Calculated properties

r2SCAN run on Nb5Pb intermetallic (space group P2/m) finished: density of electronic states g(E) within roughly 0.4 eV on either side of the Fermi level = 0.769 states/eV per atom, max. Γ phonon freq. (computed cell) = 233.6 cm^-1
r2SCAN+D3(BJ)-ATM run on calcium magnesium hafnium oxide CaMgHf2O6 (space group Imm2) finished: electron band mass = 0.66 m_0
HSE06 run on NbVIr2 intermetallic (space group P4/mmm) finished: density of electronic states g(E) within roughly 0.2 eV on either side of the Fermi level = 0.692 states/eV per atom, Fermi velocity averaged over the Fermi surface = 4.620 10⁵ m/s
AM05 run on V4C2AsSe (space group P-6m2) finished: density of electronic states g(E) within roughly 0.2 eV on either side of the Fermi level = 0.689 states/eV per atom